Q: What does HISS give for a (001)-oriented surface of orthorhombic Ca3VN3 (Cmcm, No. 63) (5.0 Å film)?
A: The calculated minimum direct band gap is 1.889 eV.

Q: What does PET-MAD-S 1.6 (machine-learned potential) give for hexagonal ScGe3 (P6_3/mmc, No. 194)?
A: The volume is 18.4 Å³ per atom.

Task: estimate the PBEsol result for VCo4Ga3 (I4/mmm).
Answer: elastic stiffness constant C13 175.8 GPa, elastic stiffness constant C33 274.4 GPa, elastic stiffness constant C44 122.2 GPa, largest local spin magnetic moment μ_spin 0.593 μ_B, Poisson's ratio (Hill) 0.322 and polycrystalline P-wave velocity 6.003 km/s

Task: estimate the r²SCAN result for tetragonal SrTe3 (P-42_1m, No. 113).
Answer: volume 33.7 Å³ per atom

Q: What does r²SCAN give for Ga incorporated on the In sublattice (GaIn) (site 1 of 4) in a sheet of ordered InSe0.75S0.25 (6.25% Ga)?
A: The calculated largest gap near EF is 1.994 eV and the calculated energy separation between the highest filled and lowest empty states is 1.994 eV.

Task: estimate the r²SCAN result for the neutral Zr vacancy (VZr) (site 3 of 3) in monoclinic ordered Hf0.25Zr0.75O2 (Cm, No. 8) (36-atom cell) (remark: doubtful).
Answer: M_tot per cell 4 μ_B and largest local spin magnetic moment μ_spin 0.910 μ_B

Task: estimate the PBEsol result for a (100)-oriented surface of tetragonal SrAuCuSi2 (I-4m2, No. 119) (4.2 Å film).
Answer: E_surf 1.07 J/m²

Q: What does r²SCAN give for a (001)-oriented surface of orthorhombic LuNiAl2 (Cmcm, No. 63) (13.5 Å film)?
A: The E_surf is 1.97 J/m².